Simulation summary

Calculations on near-interface V_Al, SiO₂ on the polar faces of Al₀.₂₅Ga₀.₇₅N (0.6 Å into the Al0.25Ga0.75N from interface 1, the metal face, (0001), of Al0.25Ga0.75N against SiO2, at a site bonded to 3 N + 1 O) with r²SCAN (remark: one site in one model; includes a wider rearrangement of the stack; the same calculation in HSE06 missed its lab check) yield a defect transition level (+2/-1) above E_V of Al₀.₂₅Ga₀.₇₅N of 1.01 eV.